1. LiCuIn2Te4 (space group I-42m): DFT-PBEsol elastic Debye temperature 177.9 K
2. TiTaNb₂ (space group F-43m, cubic): DFT-PBEsol elastic Debye temperature 242.7 K
3. ZnSc2SSe3 (space group P1): DFT-PBEsol elastic Debye temperature 169.3 K
4. CaP₄ (space group P2₁/c, monoclinic): DFT-PBEsol elastic Debye temperature 357.4 K
5. MgZrSiO₅ (space group Cc, monoclinic): DFT-PBEsol elastic Debye temperature 567.7 K
6. TiTaWPt (space group F-43m, cubic): DFT-PBEsol elastic Debye temperature 316.1 K
7. Y₃Sc₂InN₆ (space group P3m1, trigonal): DFT-PBEsol elastic Debye temperature 624.3 K
8. Al₂SSe₂ (space group I4₁md, tetragonal): DFT-PBEsol elastic Debye temperature 227.1 K